First-principles data

compound; space group; system; theory; vacuum work function [eV]
MnCuCdAl; P4mm; (110) surface, 6.0 Å film; LDA; 4.54